First-principles data

LaAuSn(101̄2) surface (P6₃mc) / r²SCAN+rVV10 / specific surface energy: 1.09 J/m2
ordered Mg₀.₅Zn₀.₅Se₀.₅S₀.₅(101̄0) surface (P3m1) / r²SCAN+rVV10 / specific surface energy: 0.62 J/m2
Mg3PdGe4O12 (P1), (2-11) surface / r²SCAN / specific surface energy: 1.15 J/m2
W₂B(001) surface (I4/mcm) / GGA-PBE / specific surface energy: 3.02 J/m2
Rb3Sr2Pd6Ge6 (I4/mmm), (001) surface, another cut / r²SCAN+rVV10 (remark: perhaps lowered by a distortion) / specific surface energy: 0.14 J/m2
BaPt₂(0001) surface (P6/mmm), alternate slab termination / GGA-PBE / specific surface energy: 1.29 J/m2
La2RhPtH (Amm2), (111) surface / r²SCAN+rVV10 / specific surface energy: 1.05 J/m2
PdGeP (Pbca), (001) surface / r²SCAN+rVV10 / specific surface energy: 1.01 J/m2
LaPd₃S₄(211) surface (Pm3̄n), alternate slab termination / r²SCAN+rVV10 / specific surface energy: 1.14 J/m2
Ti₂AlN(101̄1) surface (P6₃/mmc) / r²SCAN / specific surface energy: 2.14 J/m2
rocksalt YbTe(100) surface / r²SCAN+rVV10 / specific surface energy: 0.56 J/m2
Ni2Be (I4/mmm), (001) surface, no spin / GGA-PBE / specific surface energy: 2.34 J/m2
Cs3TeI (P21/m), (11-1) surface / r²SCAN+rVV10 / specific surface energy: 0.19 J/m2
KCoS₂(011̄1) surface (P3̄m1), without spin polarization / r²SCAN+rVV10 / specific surface energy: 0.60 J/m2
KIr₂Si₂(001) surface (I4/mmm) / r²SCAN / specific surface energy: 0.39 J/m2
TaAs(103) surface (I4₁md) / r²SCAN+rVV10 / specific surface energy: 2.34 J/m2
Ba₃PdO(101̄7) surface (R3̄c) / r²SCAN+rVV10 (remark: perhaps lowered by a distortion) / specific surface energy: 0.57 J/m2
Zr₂ReNi(110) surface (Fm3̄m) / r²SCAN+rVV10 / specific surface energy: 2.33 J/m2
LuIn(110) surface (P4/mmm) / GGA-PBE / specific surface energy: 0.87 J/m2
hP16-WB₃(0001) surface / r²SCAN / specific surface energy: 4.13 J/m2
La₂ThSi₂(100) surface (P4/mbm) / r²SCAN+rVV10 / specific surface energy: 1.28 J/m2
BaPtAl(110) surface (P2₁3) / r²SCAN / specific surface energy: 0.70 J/m2
CeNi₂Si₂(001) surface (I4/mmm) / r²SCAN / specific surface energy: 1.74 J/m2
PdBi₂(331) surface (Fm3̄m) / r²SCAN+rVV10 / specific surface energy: 0.72 J/m2